Simulation summary

formula	symmetry	system	method	remark	substitution energy [eV]
Mo2GaC MAX phase	P63/mmc	Cu substituting for Ga, 1 in 8	PBEsol	-	0.97
Co1 Ru3 V4	P4/mmm	Fe replacing Ru (8-fold site), 1-in-12 replacement	PBEsol	-	0.04
Al1 B1 N1 P1	Pmc2_1	Ga replacing B, 1-in-8 replacement	PBEsol	-	0.37
Mg3 O6 W1	R-3	Ta replacing W (site 1 of 2), 1-in-4 replacement	r²SCAN	-	0.11
Au2 In1 Mg3	Pmc2_1	Pb replacing In, 1-in-4 replacement	r²SCAN	-	0.43
Al1 Li1 Pd1 Zr1	F-43m	Ta replacing Zr, 1-in-8 replacement	r²SCAN	-	1.82
6R-tantalum(IV) selenide	R3m	Re replacing Ta (site 2 of 2), 1-in-8 replacement	r2SCAN-L	doubtful: it includes the strain energy of another functional's geometry	1.03
Ca2 Ni3 Rh1 Sb4	C222	Pd replacing Ni (4-fold site), 1-in-9 replacement	OFR2	doubtful: it includes the strain energy of another functional's geometry	-0.74